When SrCd3O4 in Pm-3m (element: Sr) is calculated with harmonic phonons in HSE06 (with r²SCAN's Born charges), the lowest zone-center optical phonon frequency (HSE06, imaginary shown as negative) is 97 cm⁻¹, the HSE06 hybrid-functional frequency of the top Gamma-point mode excluding the LO shift is 444 cm⁻¹, the lowest phonon frequency at cell-doubling wavevectors (HSE06, negative if imaginary) is -46 cm⁻¹, the largest imaginary phonon frequency (HSE06, given as negative, 0 if none) is -46 cm⁻¹ and the maximum phonon frequency (HSE06) is 552 cm⁻¹.
When Ir2SrO4 in Pnma, #62 (element: Sr) is calculated with harmonic phonons in HSE06 (as a correction to r²SCAN's), the lowest zone-center optical phonon frequency (HSE06, imaginary shown as negative) is 71 cm⁻¹, the HSE06 hybrid-functional frequency of the top Gamma-point mode excluding the LO shift is 659 cm⁻¹, the lowest phonon frequency at cell-doubling wavevectors (HSE06, negative if imaginary) is 38 cm⁻¹, the largest imaginary phonon frequency (HSE06, given as negative, 0 if none) is 0 cm⁻¹, the maximum phonon frequency (HSE06) is 662 cm⁻¹ and the mean phonon wavenumber at the HSE06 level is 369 cm⁻¹.
When Pd3MgO6 in Cmmm, #65 (element: Mg) is calculated with harmonic phonons in HSE06 (as a correction to r²SCAN's), the lowest zone-center optical phonon frequency (HSE06, imaginary shown as negative) is 152 cm⁻¹, the HSE06 hybrid-functional frequency of the top Gamma-point mode excluding the LO shift is 756 cm⁻¹, the lowest phonon frequency at cell-doubling wavevectors (HSE06, negative if imaginary) is 55 cm⁻¹, the largest imaginary phonon frequency (HSE06, given as negative, 0 if none) is 0 cm⁻¹, the maximum phonon frequency (HSE06) is 781 cm⁻¹ and the mean phonon wavenumber at the HSE06 level is 416 cm⁻¹.
When Li3O2 in P63/mmc (element: O) is calculated with harmonic phonons in HSE06 (as a correction to r²SCAN's, with PBEsol's Born charges), the lowest zone-center optical phonon frequency (HSE06, imaginary shown as negative) is 64 cm⁻¹, the HSE06 hybrid-functional frequency of the top Gamma-point mode excluding the LO shift is 603 cm⁻¹, the lowest phonon frequency at cell-doubling wavevectors (HSE06, negative if imaginary) is 44 cm⁻¹, the maximum phonon frequency (HSE06) is 687 cm⁻¹, the mean phonon wavenumber at the HSE06 level is 388 cm⁻¹ and the HSE06 ratio of the top to the bottom of the first phonon gap (1 if gapless) is 1.
We ran harmonic phonons in HSE06 (as a correction to r²SCAN's) on chalcopyrite-type LiPN2 and found that its lowest zone-center optical phonon frequency (HSE06, imaginary shown as negative) is 319 cm⁻¹, its HSE06 hybrid-functional frequency of the top Gamma-point mode excluding the LO shift is 1085 cm⁻¹, its HSE06 frequency of the softest primitive-cell-doubling mode (negative values denote imaginary frequencies) is 147 cm⁻¹, its largest imaginary phonon frequency (HSE06, given as negative, 0 if none) is 0 cm⁻¹, its maximum phonon frequency (HSE06) is 1201 cm⁻¹ and its mean phonon wavenumber at the HSE06 level is 584 cm⁻¹.